Simulation summary

With PBE, we obtain for the (010) surface of Ge2SiN4 in P21/m (6.1 Å film) a surface energy σ of 2.06 J m⁻².
With PBE, we obtain for the (10-10) surface of Hg2SSe in P63mc (7.5 Å film) a CBM depth below vacuum of 5.04 eV.
Calculations on SnGeSeTe in R3m with PBE yield a formation enthalpy of -0.25 eV atom⁻¹.
With PBE, we obtain for anti-CdCl2-type diyttrium carbide(11-20) (9.0 Å thick film) an average nearest-neighbor distance ⟨d_NN⟩ of 2.341 Å, a film thickness t from the outermost nuclear positions of 7.145 Å and a separation of the closest pair of atoms of 2.287 Å.